{"formula": "the reaction CHC(O)CO* → CHCO* + CO* on Ir(100)", "xc": "rev-vdW-DF2", "stretched C–C distance of the dissociating bond in the transition state [Å]": 1.72, "rigid-slab imaginary frequency at the first-order saddle point, given as a positive number [cm-1]": 395, "Bader charge on the adsorbate in the transition state (net) [e]": -0.63, "zero-point energy contribution to the forward activation barrier [eV]": -0.03}